Within DFT-PBEsol, the (001) surface of Y2GaTe in Cmcm (6.2 Å film) is found to have a density of states within about 0.2 eV of the Fermi level of 1.032 states/eV per atom.

A neutral native gallium interstitial in orthorhombic In₅GaP₃As₃ in Pmm2, #25 (24-atom cell) was studied in DFT-r2SCAN, where its largest shift of a host atom equals 0.198 Å.

Within WC, a (010) slab of orthorhombic ScAsTe in Pnma, #62 (9.7 Å film) (remark: doubtful: it includes the strain energy of another functional's geometry) is found to have a surface energy of 1.06 J/m2.

Within DFT-r2SCAN, the (100) surface of SrCd2Ge2 in I4/mmm (4.5 Å film) is found to have a work function of 3.32 eV.

Within N12, a (100) slab of tetragonal Ni₄Cu₃Al in I4/mmm, #139 (7.2 Å film) (remark: doubtful: it includes the strain energy of another functional's geometry) is found to have a surface energy of 2.04 J/m2.

Within DFT-PBEsol, a (100) slab of tetragonal CaRhPtGa₂ in P4/nmm, #129 (4.2 Å film) (remark: doubtful) is found to have a density of states within about 0.2 eV of the Fermi level of 0.505 states/eV per atom.

Within PET-MAD-S 1.6 (machine-learned potential), tetragonal LaYAgZn in P4mm, #99 is found to have a volume of 25.0 Å³/atom.

A neutral Sn-on-Pb antisite in Rb4Zn2PbSn in Amm2 (32-atom cell) was studied in DSH, where its theoretical widest gap near the Fermi level equals 0.924 eV and its theoretical gap between filled and empty levels equals 0.924 eV.

Arsenic at the bismuth position in orthorhombic Hf₂Ni₂GaBi in Fdd2, #43 (1 in 4) was studied in HISS+SOC, where its theoretical widest gap near the Fermi level equals 0.444 eV and its theoretical gap between filled and empty levels equals 0.444 eV.

A (110) slab of tetragonal Hf₂Ti₃CN₄ in I4mm, #107 (4.4 Å film) was studied in DFT-r2SCAN, where its surface energy equals 1.63 J/m2.

Within DFT-HSE06, a (100) slab of monoclinic Co₃PtPd₂ in C2/m, #12 (21.9 Å film) is found to have a work function of 4.42 eV.

Within DFT-r2SCAN, the (100) surface of BeCdSe2 in Pna21 (10.1 Å film) is found to have a theoretical smallest direct gap of 2.465 eV.

orthorhombic MgZnC₂N₄ in I2₁2₁2₁, #24 was studied in DFT-r2SCAN, where its volume equals 13.4 Å³/atom.

A (112̄0) slab of trigonal CsMgTlCl₆ in P312, #149 (9.9 Å film) was studied in DFT (LDA) (remark: doubtful: it includes the strain energy of another functional's geometry), where its surface energy equals 0.29 J/m2.

Within DFT-r2SCAN, a neutral oxygen interstitial defect in cubic MgLaScIn in F4̄3m, #216 (32-atom cell) is found to have a density of states within about 0.4 eV of the Fermi level of 0.665 states/eV per atom.

Within HSE12s, a (100) slab of monoclinic Rb₂CaSn₂Se₄ in C2/m, #12 (7.7 Å film) is found to have an electron affinity of 2.90 eV.

A (110) slab of tetragonal Ru₄AuAl₅ in P4/mmm, #123 (6.4 Å film) was studied in DFT-r2SCAN, where its density of states within about 0.2 eV of the Fermi level equals 0.687 states/eV per atom.

Within DFT-HSE06, triclinic Fe₃Pd₂Ni₂ in P1̄, #2 (remark: doubtful: the cells may be in different spin or electronic states, so their differences needn't come from the stated change) is found to have a magnetic moment of 1.65 μB/atom.

Te substituting for Ag in delafossite AgAlO2 in R-3m (14.3% Te) was studied in DFT-r2SCAN, where its reflectance at 589 nm equals 17.58 %, its refractive index at 589 nm equals 2.426, its extinction coefficient at 589 nm equals 0.188, its refractive index at 193 nm equals 1.450 and its extinction coefficient at 193 nm equals 0.879.

Within HSEsol, monoclinic CaCdI₄ in C2/m, #12 is found to have a theoretical band gap of 3.28 eV.

Within DFT-PBEsol, a (101) film of ZrCo2Ni4 (about 11 Å thick (on the ordered crystal's own axes)) is found to have a magnetic moment of 0.59 μB/atom.

Within WC, the (110) surface of KNaPdSe2 in Cmc21 (7.1 Å film) is found to have an ionization potential of 3.53 eV.

Within DFT-r2SCAN, Ti3Nb2CN4 in I4mm is found to have a density of states within about 0.4 eV of the Fermi level of 0.390 states/eV per atom.

tetragonal Pt₃Cu₂Al₃ in P4mm, #99 was studied in r²SCAN+rVV10, where its density of states within about 0.4 eV of the Fermi level equals 0.342 states/eV per atom.

Fluorine at the boron position in orthorhombic MoAlB₄ in Immm, #71 (1 in 16) was studied in DFT-PBEsol, where its density of states within about 0.4 eV of the Fermi level equals 0.255 states/eV per atom.

A (001) slab of monoclinic Au₃Ag₂Zn₂ in C2/m, #12 (12.6 Å film) was studied in optB88-vdW (remark: doubtful: it includes the strain energy of another functional's geometry), where its surface energy equals 1.59 J/m2.

monoclinic Rb₂TiBr₄I₂ in C2/m, #12 was studied in PET-OMAD-S (machine-learned potential), where its volume equals 34.2 Å³/atom.

A (010) slab of orthorhombic InCu₃O₂ in Cmce, #64 (11.0 Å film) was studied in r²SCAN+rVV10, where its surface energy equals 0.35 J/m2.

Within HISS, a neutral cobalt-on-iridium antisite in rhombohedral CoIrF₆ in R3̄, #148 (32-atom cell) is found to have a net spin moment of the cell of 20 μB and a largest spin moment on one atom of 3.135 μB.

Titanium at the hafnium position (site 1 of 2) in hexagonal Hf₄C₂SbAs in P6̄m2, #187 (1 in 16) was studied in SevenNet-0 (machine-learned potential), where its substitution energy equals 0.17 eV.

A (010) slab of monoclinic SrW₂O₆ in C2/m, #12 (8.8 Å film) was studied in DFT-HSE06, where its ionization potential equals 6.65 eV.

Sulfur at the selenium position (site 1 of 2) in a sheet of Sb₂Se₃ (1 in 18) was studied in DFT-HSE06 (remark: doubtful: the result may have an error that comes from the set-up or the analysis), where its ionization potential equals 5.38 eV.